DFT results

HSE with exact exchange tuned to Koopmans' condition for each design predicts that a hole in MgO under strains of +2% and −1% has an energy lowering from the delocalized to the self-trapped state of 0.381 eV, a barrier for a single hop of 0.126 eV, an optical ionisation energy of 1.80 eV and an energy retained after loss of the hole of 0.000 eV.
HSE with exact exchange tuned to Koopmans' condition for each design predicts that a hole in zircon HfSiO4 has an energy lowering from the delocalized to the self-trapped state of 0.445 eV, a barrier for a single hop of 0.120 eV, an optical ionisation energy of 1.95 eV and an energy retained after loss of the hole of 0.000 eV.
HSE with exact exchange tuned to Koopmans' condition for each design predicts that a hole polaron in corundum Ga2O3 strained by +3% and −3% has an energy lowering from the delocalized to the self-trapped state of 0.630 eV, a barrier for a single hop of 0.0973 eV, an optical ionisation energy of 2.21 eV and an energy retained after loss of the hole of 0.000 eV.
HSE with exact exchange tuned to Koopmans' condition for each design predicts that a hole polaron in rutile-type SnO2 strained by +1.1% and −3% has an energy lowering from the delocalized to the self-trapped state of 0.265 eV, a barrier for a single hop of 0.363 eV, an optical ionisation energy of 1.70 eV and an energy retained after loss of the hole of 0.000 eV.
VASP (tuned hybrid, single points) predicts that a hole polaron in corundum In2O3 strained by +1.3% and +1.3% has an energy lowering from the delocalized to the self-trapped state of 0.465 eV, a barrier for a single hop of 0.264 eV and an optical ionisation energy of 1.76 eV.